ScInAlN3 (Imm2); PBE (remark: doubtful); conduction-band effective mass: 0.23 mₑ
yttrium niobate (#115); LDA (remark: doubtful); conduction-band effective mass: 0.60 mₑ
Hf₂SiN₄ (#9); AM05; conduction-band effective mass: 1.43 mₑ
Sc2TaNbO8 (I-4); vdW-DF2; conduction-band effective mass: 2.50 mₑ
ordered Ga₀.₆₂₅Al₀.₃₇₅Te (#156); PBE+D3(BJ); conduction-band effective mass: 0.31 mₑ
ordered GaP₀.₅As₀.₅ (#31); revPBE+D3(BJ); conduction-band effective mass: 0.17 mₑ
ordered Mg₀.₂₅Cd₀.₂₅Zn₀.₅O (#6), ε = +2% along [001], all other strain components zero; LDA; conduction-band effective mass: 0.17 mₑ
rhombohedral LAO (#167); PBE; conduction-band effective mass: 0.85 mₑ